Computed values

Q: What does PET-MAD-S 1.6 (machine-learned potential) give for KLaTi₂O₆ (space group Fm-3m)?
A: The total-energy difference E − E(ordered Pmm2) is 43.94 meV atom⁻¹.